Formula; Symmetry; System; Method; Frequency at 50% cumulative lattice thermal conductivity for 100 nm grains [cm⁻¹]; Frequency at 90% cumulative lattice thermal conductivity for 100 nm grains [cm⁻¹]
YOF; Pnma; at 300 K; DFT (r2SCAN); 116; 402
Zr6FeCl14; Cmce; at 600 K; r2SCAN+rVV10; 28; 140
BaSr11Al4O16F4; P422; at 300 K; DFT (r2SCAN); 103; 417
NaGeO5As; C2/c; at 300 K; DFT (r2SCAN); 92; 285